Relaxed structures from a DFT study of these cases:
- C on O's site with added H near the interface of amorphous Al2O3 on amorphous In3GaZn2O8
- C on O's site near the interface of amorphous Al2O3 on amorphous In3GaZn2O8

They can include metastable forms and reference structures, such as a clean host or a free molecule. Learned potentials proposed many of the starting structures, and made any amorphous part.

A periodic cell (Al52CGa10HIn30O157Zn20, charge +2, net moment 1 μB), relaxed in HSE06:
271
Lattice="11 0 0 0 11 0 0 0 26.1985" pbc="T T T"
O 0.329 10.038 0.217
O 7.522 9.439 0.272
In 8.259 3.49 0.384
O 5.524 7.149 0.64
In 2.58 3.694 0.669
Zn 6.9 0.205 0.783
Zn 3.595 0.294 0.766
Ga 5.735 5.259 1.05
O 5.977 3.171 1.145
O 9.28 5.104 1.062
In 3.456 7.417 1.108
In 9.377 9.064 1.08
O 1.306 7.671 1.163
O 3.863 5.17 1.441
In 0.127 5.955 1.442
Zn 0.059 2.374 1.62
O 9.185 2.229 1.72
O 3.269 9.628 1.76
O 3.298 1.982 1.949
Zn 1.329 9.687 1.943
O 1.07 3.906 2.331
O 5.85 0.11 2.434
O 9.479 7.444 2.399
O 0.863 0.75 2.604
O 8.869 10.466 2.592
O 6.557 5.605 2.748
Zn 8.49 5.689 2.722
In 5.353 2.107 2.772
O 3.926 7.19 3.176
Zn 4.067 5.095 3.429
Ga 10.328 0.049 3.527
Ga 2.342 1.487 3.502
Zn 8.888 2.686 3.537
O 0.239 9.383 3.63
In 4.262 9.397 3.581
O 0.568 6.418 3.677
O 7.169 1.942 3.944
O 9.486 4.454 4.093
Ga 10.212 7.686 4.095
In 7.261 10.667 4.109
O 4.681 3.441 4.233
O 6.145 8.899 4.168
O 3.482 0.269 4.331
Zn 2.329 7.023 4.311
In 0.648 4.342 4.382
In 6.405 6.866 4.499
O 10.058 1.465 4.63
O 2.618 5.189 4.905
O 1.781 2.498 4.968
O 8.53 7.09 4.976
O 2.966 8.615 5.25
Zn 1.214 9.411 5.32
In 6.333 2.827 5.612
O 6.832 4.928 5.638
O 8.829 10.156 5.567
O 10.843 8.032 5.9
O 6.322 0.432 5.952
Zn 4.31 0.442 6.059
In 8.9 4.973 6.055
In 3.179 3.757 6.208
O 5.213 6.932 6.22
In 9.184 1.03 6.478
O 0.1 4.649 6.521
Zn 1.231 1.448 6.591
O 4.588 2.311 6.678
O 8.147 2.924 6.774
In 8.858 8.383 6.756
O 1.215 10.543 6.808
Zn 0.332 6.502 7.034
In 3.922 8.186 7.116
Zn 5.846 5.453 7.247
O 9.318 6.408 7.605
O 10.675 1.778 7.667
O 4.32 10.221 7.656
O 2.208 2.656 7.865
O 1.792 7.671 7.874
In 6.454 10.7 7.923
O 4.158 4.701 8.017
O 7.206 8.722 7.954
Ga 0.975 9.376 8.178
O 8.352 0.516 8.356
In 0.281 3.491 8.623
In 4.131 2.57 8.746
O 10.227 9.218 8.818
In 7.734 2.777 8.858
O 6.782 4.854 8.881
O 5.994 1.625 9.004
Zn 8.586 5.635 9.235
O 4.489 7.85 9.193
O 9.364 3.876 9.634
Zn 2.003 6.727 9.556
O 1.3 4.869 9.711
O 1.831 9.967 9.666
In 6.62 8.102 9.839
In 3.893 9.874 9.855
In 9.612 0.183 9.965
In 4.825 5.342 9.962
Zn 1.587 0.829 10.059
O 6.008 10.1 10.167
O 3.475 1.025 10.252
O 8.543 7.23 10.398
Ga 10.147 8.18 10.403
O 0.007 1.624 10.463
O 4.522 3.436 10.636
Zn 6.425 0.895 10.821
O 8.182 1.583 10.817
O 0.577 7.229 10.893
O 3.2 6.219 11.131
O 6.048 6.53 11.165
O 9.81 9.661 11.508
Ga 3.922 2.106 11.695
In 9.369 2.966 11.742
In 1.286 5.394 11.789
O 3.687 9.55 12.022
Zn 7.902 6.425 12.154
In 4.476 7.45 12.281
O 0.027 3.87 12.436
O 5.401 1.243 12.548
O 8.079 4.541 12.536
O 6.146 8.576 12.788
Zn 5.332 10.29 12.958
O 2.75 3.947 13.133
C 2.775 2.622 13.185
O 10.072 1.459 13.316
Ga 9.866 9.088 13.269
O 8.659 7.685 13.464
Ga 0.866 1.613 13.596
In 2.374 9.323 13.602
O 0.522 8.458 13.827
O 0.8 5.742 13.917
O 3.393 7.45 13.993
O 5.675 3.878 14.053
Ga 5.949 2.038 14.214
H 3.132 2.232 14.152
Al 7.559 4.242 14.202
Al 10.923 4.263 14.154
O 1.535 0.087 14.374
O 7.718 2.443 14.442
Zn 3.961 4.606 14.504
In 7.113 8.586 14.61
O 6.291 10.597 14.66
O 9.381 10.014 14.818
O 0.818 2.949 14.869
O 9.393 4.555 14.948
Al 0.659 7.104 14.958
In 9.163 1.145 15.235
O 7.232 5.713 15.306
O 3.023 9.379 15.64
O 5.213 1.647 15.905
Al 8.918 5.969 15.936
O 10.13 7.275 15.87
Al 3.611 7.654 15.862
O 5.614 7.738 15.948
O 4.059 5.83 15.981
O 1.881 6.872 16.17
Al 1.843 10.579 16.18
Al 6.112 0.138 16.323
O 3.001 3.592 16.289
Al 9.746 9.01 16.285
Al 5.785 5.927 16.427
Al 1.17 2.682 16.622
O 8.042 8.58 16.603
Al 2.319 5.223 16.739
O 7.793 0.481 16.779
O 2.046 1.177 16.828
O 10.339 2.09 16.767
O 0.295 9.777 16.853
Al 4.518 2.927 16.98
O 0.604 4.377 17.077
O 5.736 4.224 17.205
O 5.459 9.895 17.381
Al 9.737 3.602 17.479
O 8.847 5.169 17.5
Al 6.522 8.342 17.496
O 3.807 7.797 17.849
O 8.014 2.918 17.898
O 6.626 6.467 17.962
Al 7.242 4.489 18.137
O 2.585 10.298 18.16
Al 7.896 1.254 18.367
O 4.187 2.064 18.447
Al 4.068 9.441 18.359
O 2.51 5.35 18.476
Al 0.82 9.667 18.614
Al 2.522 1.146 18.697
O 1.398 2.608 18.733
Al 2.681 7.012 18.966
Al 1.064 4.421 19.115
O 1.3 8.054 19.135
O 6.44 0.639 19.162
O 10.192 3.537 19.236
O 6.782 8.597 19.246
O 10.132 9.144 19.218
O 9.317 0.909 19.367
O 0.794 0.244 19.526
Al 10.87 1.874 19.536
O 10.998 5.806 19.46
Al 7.184 6.868 19.707
O 7.476 4.82 19.878
Al 10.642 7.498 19.906
Al 5.054 1.597 19.968
Al 9.402 5.107 20.002
O 8.895 6.879 20.047
O 4.495 9.412 20.141
Al 6.345 10.044 20.304
Al 9.456 10.375 20.252
O 3.332 0.926 20.38
O 3.393 6.828 20.558
O 1.807 4.336 20.9
O 5.896 6.45 20.881
O 5.888 2.897 20.959
O 7.949 10.245 21.062
O 0.447 1.923 21.256
Al 6.098 4.696 21.342
Al 4.785 7.818 21.31
O 5.545 0.432 21.386
Al 0.939 0.209 21.458
O 2.071 9.856 21.548
Al 3.77 10.544 21.475
Al 2.906 5.531 21.647
O 0.132 7.472 21.618
O 9.807 4.672 21.656
O 10.4 10.415 21.716
O 6.121 8.856 21.959
Al 1.346 3.122 22.099
O 4.324 4.612 22.22
Al 6.475 1.746 22.297
Al 1.676 8.18 22.396
Al 0.074 5.789 22.538
O 3.587 8.27 22.607
Al 7.527 9.604 22.648
O 8.138 2.313 22.702
O 7.149 4.877 22.844
O 1.843 6.322 22.807
O 2.735 2.435 23.017
Al 8.795 4.121 23.006
O 0.606 4.061 23.345
O 3.957 10.938 23.284
O 0.99 0.434 23.424
Al 10.416 9.992 23.414
Al 4.11 3.426 23.528
O 8.938 8.904 23.452
O 7.008 0.094 23.575
O 5.557 2.414 23.69
O 9.773 5.906 23.772
Al 2.622 0.871 23.88
O 0.713 8.818 23.866
O 4.959 6.426 24.129
Al 8.491 1.467 24.246
Al 4.088 7.89 24.233
Al 6.511 5.761 24.259
Al 5.38 10.79 24.333
Al 9.192 7.394 24.416
O 9.801 0.303 24.553
O 9.323 3.363 24.617
O 5.329 9.092 24.825
O 7.503 7.122 24.852
Al 0.061 3.803 24.977
Al 0.503 0.567 25.347
O 3.985 3.372 25.313
O 2.765 8.02 25.37
O 2.324 0.585 25.552
Al 5.66 2.564 25.59
O 6.587 4.613 25.605
Al 0.968 8.386 25.628
O 7.432 1.773 25.651
O 5.161 0.743 25.823
O 10.212 7.772 25.793
Al 6.484 8.198 25.834
O 0.427 2.28 25.865
O 1.016 4.874 26.01

A periodic cell (Al52CGa10HIn30O157Zn20, charge +1), relaxed in HSE06:
271
Lattice="11 0 0 0 11 0 0 0 26.1985" pbc="T T T"
O 0.33 10.049 0.209
O 7.527 9.445 0.261
In 8.255 3.498 0.375
O 5.521 7.162 0.63
In 2.584 3.701 0.672
Zn 6.908 0.214 0.768
Zn 3.596 0.301 0.763
O 9.28 5.119 1.028
Ga 5.737 5.273 1.044
O 5.984 3.176 1.131
In 3.453 7.429 1.103
O 1.304 7.687 1.147
In 9.381 9.069 1.076
O 3.868 5.179 1.437
In 0.126 5.968 1.429
Zn 0.062 2.36 1.617
O 9.185 2.228 1.696
O 3.277 9.636 1.757
O 3.307 1.982 1.948
Zn 1.336 9.701 1.941
O 1.074 3.897 2.312
O 5.868 0.111 2.418
O 9.495 7.447 2.388
O 0.876 0.75 2.607
O 8.886 10.465 2.587
O 6.565 5.623 2.733
Zn 8.501 5.684 2.708
In 5.372 2.104 2.76
O 3.92 7.206 3.164
Zn 4.094 5.102 3.434
Ga 10.338 0.04 3.539
Ga 2.36 1.486 3.511
Zn 8.892 2.685 3.519
O 0.593 6.425 3.64
O 0.265 9.386 3.637
In 4.264 9.386 3.588
O 7.182 1.934 3.942
O 9.478 4.458 4.042
Ga 10.24 7.685 4.087
In 7.272 10.668 4.106
O 4.725 3.445 4.201
O 6.159 8.897 4.153
O 3.498 0.26 4.333
Zn 2.341 7.02 4.323
In 0.666 4.347 4.352
In 6.446 6.868 4.508
O 10.066 1.475 4.61
O 2.659 5.184 4.892
O 1.806 2.497 4.972
O 8.564 7.105 4.968
O 2.971 8.612 5.265
Zn 1.226 9.429 5.349
O 8.861 10.162 5.549
In 6.334 2.851 5.596
O 6.874 4.948 5.631
O 6.342 0.428 5.947
O 10.874 8.036 5.892
In 8.953 4.954 6.044
Zn 4.332 0.451 6.064
O 5.218 6.921 6.202
In 3.139 3.787 6.271
O 0.12 4.707 6.385
In 9.192 1.044 6.463
Zn 1.246 1.469 6.617
O 4.585 2.331 6.658
O 8.137 2.923 6.762
In 8.903 8.379 6.751
O 1.214 10.55 6.852
Zn 0.363 6.493 7.024
In 3.943 8.174 7.124
Zn 5.877 5.459 7.245
O 10.663 1.888 7.59
O 9.358 6.399 7.606
O 4.352 10.213 7.646
O 2.234 2.642 7.906
O 1.809 7.642 7.902
O 7.245 8.707 7.928
In 6.5 10.687 7.913
O 4.183 4.703 8.019
Ga 1.016 9.362 8.219
O 8.412 0.494 8.35
In 4.177 2.546 8.749
In 7.767 2.78 8.853
In 0.321 3.308 8.898
O 6.82 4.873 8.869
O 10.27 9.201 8.857
O 6.05 1.604 8.964
Zn 8.642 5.622 9.24
O 4.551 7.846 9.173
Zn 1.974 6.664 9.586
O 9.356 3.854 9.701
O 1.891 9.911 9.712
O 1.363 4.781 9.798
In 6.665 8.078 9.818
In 3.96 9.858 9.854
In 9.639 0.159 9.987
In 4.856 5.338 9.973
O 6.073 10.081 10.145
Zn 1.7 0.752 10.209
O 3.58 1.005 10.248
O 0.095 1.591 10.371
O 8.572 7.216 10.41
Ga 10.187 8.15 10.44
O 4.668 3.409 10.614
Zn 6.444 0.888 10.804
O 8.219 1.551 10.819
O 0.586 7.159 10.927
O 3.239 6.228 11.115
O 6.067 6.544 11.171
O 9.847 9.649 11.526
Ga 3.981 2.145 11.72
In 9.248 2.962 11.875
In 1.36 5.315 11.879
O 3.694 9.567 12.028
Zn 7.895 6.433 12.171
In 4.473 7.462 12.283
O 5.483 1.235 12.538
O 10.891 3.942 12.459
O 7.989 4.553 12.585
O 6.139 8.581 12.801
C 2.662 2.542 13.036
Zn 5.333 10.301 12.961
O 2.642 3.979 13.084
O 10.09 1.439 13.296
Ga 9.866 9.093 13.296
Ga 0.923 1.67 13.529
O 8.651 7.691 13.481
In 2.359 9.356 13.609
O 0.514 8.459 13.847
H 3.082 2.172 13.988
O 0.77 5.747 13.987
O 3.366 7.487 13.984
O 5.647 3.849 14.126
Ga 5.957 2.012 14.222
Al 10.889 4.273 14.188
Al 7.51 4.243 14.256
O 1.456 0.072 14.394
O 7.731 2.437 14.434
Zn 3.863 4.535 14.429
In 7.098 8.587 14.619
O 6.278 10.59 14.676
O 9.355 10.013 14.836
O 0.727 2.934 14.898
O 9.357 4.554 15.007
Al 0.639 7.12 14.992
In 9.212 1.157 15.224
O 7.204 5.72 15.339
O 2.999 9.388 15.665
Al 3.585 7.655 15.846
O 5.216 1.637 15.92
O 4.019 5.806 15.923
O 10.108 7.289 15.904
O 5.578 7.729 15.948
Al 8.891 5.987 15.968
Al 1.791 10.589 16.148
O 1.866 6.891 16.202
Al 6.119 0.135 16.337
O 2.962 3.572 16.296
Al 9.713 9.021 16.308
Al 5.731 5.913 16.417
Al 1.148 2.679 16.614
O 8.009 8.567 16.615
Al 2.312 5.221 16.72
O 7.803 0.481 16.776
O 2.015 1.167 16.845
O 10.318 2.076 16.822
O 0.267 9.783 16.867
Al 4.493 2.92 16.966
O 0.583 4.378 17.099
O 5.695 4.227 17.219
O 5.448 9.893 17.388
Al 9.718 3.618 17.47
O 8.829 5.192 17.54
Al 6.482 8.326 17.497
O 7.987 2.936 17.886
O 3.805 7.793 17.853
O 6.586 6.459 17.966
Al 7.21 4.503 18.137
O 2.568 10.301 18.2
Al 7.891 1.269 18.353
O 4.169 2.061 18.442
Al 4.047 9.442 18.35
O 2.505 5.349 18.464
Al 0.811 9.673 18.616
Al 2.506 1.149 18.695
O 1.386 2.61 18.75
Al 2.663 7.011 18.952
Al 1.05 4.425 19.094
O 1.284 8.056 19.136
O 6.431 0.649 19.151
O 10.168 3.545 19.235
O 6.763 8.593 19.245
O 10.116 9.148 19.219
O 9.293 0.926 19.378
O 0.76 0.247 19.535
Al 10.851 1.885 19.527
O 10.991 5.812 19.464
Al 7.166 6.868 19.705
O 7.451 4.824 19.883
Al 10.627 7.503 19.901
Al 5.04 1.603 19.959
Al 9.388 5.11 19.984
O 8.879 6.881 20.041
O 4.484 9.419 20.139
Al 9.448 10.388 20.247
Al 6.334 10.051 20.289
O 3.315 0.94 20.389
O 3.378 6.836 20.549
O 1.797 4.345 20.895
O 5.881 6.456 20.885
O 5.872 2.901 20.956
O 7.938 10.243 21.051
O 0.428 1.933 21.257
Al 6.088 4.701 21.334
Al 4.771 7.829 21.297
O 5.536 0.436 21.375
Al 0.924 0.219 21.45
O 2.057 9.864 21.546
Al 3.757 10.551 21.466
O 9.793 4.684 21.646
Al 2.895 5.539 21.637
O 0.115 7.483 21.616
O 10.384 10.426 21.719
O 6.108 8.861 21.96
Al 1.337 3.13 22.089
O 4.312 4.62 22.217
Al 6.466 1.749 22.288
Al 1.665 8.188 22.387
Al 0.062 5.796 22.524
O 3.575 8.277 22.6
Al 7.517 9.608 22.637
O 8.129 2.322 22.691
O 7.14 4.883 22.839
O 1.831 6.331 22.798
O 2.724 2.445 23.014
Al 8.787 4.13 22.996
O 0.596 4.069 23.337
O 3.949 10.945 23.276
O 0.983 0.443 23.424
O 8.928 8.911 23.447
Al 10.405 9.998 23.411
Al 4.102 3.433 23.522
O 7 0.102 23.562
O 5.548 2.42 23.682
O 9.764 5.912 23.765
Al 2.616 0.88 23.874
O 0.706 8.827 23.86
O 4.951 6.434 24.125
Al 8.493 1.484 24.235
Al 4.084 7.901 24.224
Al 6.503 5.771 24.251
Al 5.375 10.799 24.323
Al 9.186 7.401 24.408
O 9.794 0.311 24.548
O 9.319 3.365 24.603
O 7.497 7.13 24.843
O 5.327 9.102 24.817
Al 0.058 3.811 24.972
Al 0.501 0.575 25.338
O 3.982 3.379 25.308
O 2.764 8.035 25.361
O 2.324 0.595 25.547
O 7.429 1.781 25.635
Al 5.657 2.57 25.581
O 6.583 4.626 25.596
Al 0.967 8.399 25.62
O 5.159 0.75 25.813
O 10.209 7.784 25.781
Al 6.482 8.209 25.826
O 0.422 2.287 25.856
O 1.02 4.881 26.002

A periodic cell (Al52CGa10HIn30O157Zn20, net moment 1 μB), relaxed in HSE06:
271
Lattice="11 0 0 0 11 0 0 0 26.1985" pbc="T T T"
O 7.539 9.463 0.25
O 0.33 10.059 0.207
In 8.245 3.515 0.398
O 5.531 7.178 0.609
In 2.582 3.745 0.662
Zn 6.925 0.223 0.805
Zn 3.602 0.339 0.775
O 9.252 5.16 1.013
Ga 5.74 5.295 1.041
O 5.992 3.19 1.141
In 3.466 7.463 1.094
O 1.316 7.71 1.137
In 9.385 9.094 1.082
O 3.871 5.216 1.417
In 0.105 6.008 1.413
Zn 0.058 2.402 1.621
O 9.185 2.254 1.715
O 3.271 9.671 1.745
O 3.301 2.03 1.926
Zn 1.334 9.719 1.952
O 1.056 3.96 2.274
O 5.858 0.128 2.432
O 9.467 7.483 2.392
O 0.869 0.788 2.589
O 8.864 10.499 2.584
O 6.543 5.664 2.737
Zn 8.482 5.714 2.714
In 5.359 2.127 2.778
O 3.926 7.262 3.144
Zn 4.129 5.169 3.422
Ga 10.327 0.082 3.523
Ga 2.354 1.531 3.489
Zn 8.879 2.705 3.547
O 0.576 6.491 3.599
O 0.252 9.433 3.629
In 4.271 9.442 3.572
O 7.163 1.957 3.951
O 9.451 4.49 4.018
Ga 10.211 7.726 4.099
O 4.735 3.503 4.189
O 6.147 8.937 4.191
In 7.265 10.706 4.161
O 3.538 0.341 4.293
In 0.656 4.425 4.31
Zn 2.322 7.092 4.279
O 10.042 1.482 4.627
In 6.446 6.904 4.551
O 2.666 5.258 4.826
O 1.778 2.571 4.9
O 8.549 7.143 4.983
O 2.937 8.692 5.212
Zn 1.187 9.486 5.38
In 6.314 2.875 5.623
O 6.876 4.985 5.649
O 8.84 10.185 5.587
O 10.842 8.096 5.879
O 6.367 0.501 6.009
Zn 4.341 0.491 6.051
In 8.966 4.977 6.051
In 3.126 3.876 6.216
O 5.166 6.92 6.208
O 0.111 4.85 6.284
In 9.163 1.051 6.505
Zn 1.162 1.604 6.551
O 4.516 2.376 6.616
O 8.116 2.946 6.756
In 8.887 8.411 6.812
O 1.155 10.664 6.86
Zn 0.37 6.573 7.052
In 3.899 8.229 7.08
Zn 5.875 5.475 7.271
O 10.6 2.043 7.526
O 9.351 6.421 7.628
O 4.343 10.245 7.58
O 2.126 2.838 7.779
O 1.773 7.765 7.845
O 7.186 8.742 7.932
O 4.166 4.723 8.014
In 6.451 10.754 8.017
Ga 0.92 9.474 8.208
O 8.367 0.566 8.422
In 4.005 2.525 8.702
O 10.172 9.16 8.777
In 7.767 2.798 8.85
O 6.822 4.844 8.88
O 5.954 1.714 8.952
In 0.366 3.062 9.121
O 4.423 7.943 9.143
Zn 8.63 5.607 9.238
O 9.424 3.859 9.721
Zn 2.164 7.532 9.795
In 6.552 8.099 9.809
O 1.824 9.623 9.821
In 3.978 9.997 9.835
O 3.31 0.942 9.875
In 4.715 5.313 9.958
In 9.28 0.15 10.222
O 6.075 10.111 10.176
O 10.936 1.327 10.344
Ga 10.075 8.11 10.335
O 1.751 3.95 10.379
O 8.458 7.206 10.403
Zn 1.589 0.478 10.608
O 0.432 6.964 10.645
O 4.561 3.348 10.651
Zn 5.917 1.714 10.932
O 7.96 1.726 10.886
O 3.135 6.418 11.006
O 5.953 6.502 11.112
O 9.792 9.551 11.533
Ga 2.944 3.091 11.59
In 9.174 3.024 11.896
In 1.311 5.466 11.884
O 3.732 9.511 12.028
Zn 7.786 6.454 12.168
C 2.349 1.419 12.336
In 4.45 7.444 12.31
O 10.831 4.003 12.436
H 3.216 0.839 12.635
O 7.925 4.586 12.646
O 5.442 1.178 12.687
O 2.948 4.445 12.823
O 6.211 8.469 12.768
Zn 5.576 10.282 12.762
O 9.994 1.403 13.288
Ga 9.901 8.981 13.316
Ga 0.818 1.394 13.53
O 8.685 7.595 13.521
O 0.6 8.378 13.75
In 2.451 9.417 13.679
O 0.796 5.693 14.026
O 3.393 7.514 14.036
Ga 5.92 2.014 14.222
Al 10.933 4.202 14.167
O 5.665 3.856 14.264
Al 7.499 4.216 14.315
Zn 3.859 4.513 14.415
O 7.714 2.421 14.474
In 7.116 8.496 14.632
O 1.328 10.938 14.578
O 0.928 2.857 14.7
O 6.354 10.446 14.69
O 9.419 9.941 14.844
Al 0.708 7.098 14.983
O 9.432 4.473 15.072
In 9.147 1.082 15.212
O 7.267 5.694 15.39
O 3.044 9.373 15.748
O 5.25 1.56 15.938
O 10.174 7.263 15.896
Al 3.62 7.627 15.884
O 4.043 5.776 15.961
Al 8.963 5.955 15.977
O 5.609 7.678 15.98
O 1.899 6.864 16.227
Al 6.15 0.053 16.308
O 3.014 3.527 16.264
Al 9.746 8.976 16.331
Al 1.807 10.529 16.281
Al 5.76 5.861 16.437
Al 1.215 2.635 16.455
O 8.058 8.497 16.648
O 10.385 2.067 16.673
Al 2.365 5.183 16.718
O 7.828 0.411 16.797
O 2.043 1.153 16.89
Al 4.542 2.867 16.954
O 0.654 4.298 17.031
O 0.274 9.727 16.955
O 5.735 4.18 17.241
Al 9.778 3.58 17.393
O 5.483 9.851 17.415
Al 6.521 8.283 17.516
O 8.89 5.165 17.56
O 8.043 2.893 17.836
O 3.826 7.761 17.882
O 6.616 6.414 17.989
Al 7.264 4.459 18.131
O 2.572 10.278 18.23
Al 7.909 1.238 18.351
Al 4.063 9.416 18.352
O 4.199 2.046 18.456
O 2.529 5.306 18.468
Al 2.538 1.156 18.718
Al 0.819 9.636 18.69
O 1.426 2.582 18.851
Al 2.683 6.969 18.965
Al 1.09 4.375 19.102
O 6.459 0.63 19.171
O 10.199 3.506 19.187
O 1.31 8.017 19.177
O 6.795 8.556 19.267
O 10.135 9.108 19.286
O 9.319 0.905 19.371
O 0.027 5.77 19.451
O 0.76 0.215 19.585
Al 10.88 1.866 19.558
Al 7.195 6.827 19.71
O 7.482 4.764 19.884
Al 10.646 7.455 19.917
Al 5.064 1.574 19.971
Al 9.42 5.059 19.951
O 8.908 6.827 20.039
O 4.504 9.392 20.144
Al 6.354 10.024 20.293
Al 9.467 10.378 20.27
O 3.341 0.911 20.402
O 3.411 6.8 20.56
O 1.811 4.341 20.924
O 5.91 6.42 20.888
O 5.89 2.868 20.975
O 7.952 10.237 21.064
O 0.418 1.919 21.299
Al 6.114 4.666 21.333
Al 4.802 7.8 21.298
O 5.55 0.402 21.388
Al 0.926 0.206 21.482
Al 3.772 10.516 21.48
O 9.819 4.654 21.632
O 0.13 7.446 21.63
O 2.058 9.85 21.563
Al 2.92 5.523 21.662
O 10.383 10.422 21.753
O 6.136 8.828 21.965
Al 1.346 3.118 22.102
O 4.335 4.596 22.227
Al 6.487 1.711 22.305
Al 1.674 8.174 22.397
Al 0.085 5.772 22.525
O 3.595 8.284 22.587
O 8.145 2.314 22.697
Al 7.526 9.603 22.65
O 7.157 4.871 22.84
O 1.857 6.325 22.818
O 2.733 2.429 23.021
Al 8.802 4.123 22.986
O 0.609 4.064 23.345
O 3.956 10.935 23.291
O 0.991 0.428 23.446
Al 10.409 10.001 23.442
Al 4.117 3.409 23.524
O 8.936 8.91 23.47
O 7.005 0.102 23.562
O 5.559 2.395 23.693
O 9.775 5.9 23.757
Al 2.624 0.869 23.886
O 0.707 8.816 23.864
O 4.969 6.45 24.094
Al 6.513 5.771 24.242
Al 4.104 7.916 24.214
Al 8.521 1.518 24.258
Al 5.388 10.814 24.337
Al 9.204 7.39 24.414
O 9.802 0.325 24.568
O 9.322 3.366 24.606
O 7.512 7.124 24.841
O 5.348 9.111 24.809
Al 0.056 3.827 24.976
O 3.99 3.385 25.307
O 2.78 8.055 25.349
Al 0.508 0.592 25.355
O 2.328 0.61 25.559
O 7.439 1.791 25.648
Al 5.666 2.578 25.594
O 6.574 4.628 25.59
Al 0.979 8.408 25.624
O 5.17 0.759 25.827
O 10.22 7.781 25.791
Al 6.504 8.218 25.816
O 0.425 2.307 25.86
O 1.012 4.918 25.982
